First-principles data

formula	symmetry	system	theory	result
SrRh2P2	P3221, #154	Ru-for-Rh substitution (RuRh) (site 2 of 2), 1 in 12	HSE06	substitution energy E_sub 0.6 eV
CuGaCl2I2	P1, #1	neutral I-site vacancy (VI) (site 2 of 2), 36-atom cell	r2SCAN+rVV10	total spin magnetic moment of the cell 1 Bohr magnetons; maximum local spin moment 0.240 Bohr magnetons